Calculated properties

Ca₂TeBrCl (space group R3m), gap: HSE06, wavelength: 190, period: 100, width: 30, height: 150 by Meep, on r2SCAN with the gap of HSE06 → WGP extinction ratio at 190 nm 35.9 dB, TM transmittance of the wire-grid polarizer at 190 nm 25 %